Calculations on a Ga-for-Li substitution in lithium niobium sulfide (Li<sub>3</sub>NbS<sub>4</sub>) (P-43m) (4.17% Ga) with DFT (PBEsol) yield a calculated width of the largest electronic gap close to E<sub>F</sub> of 1.414 eV and a calculated HOMO-LUMO energy gap ΔE<sub>HL</sub> of 1.308 eV.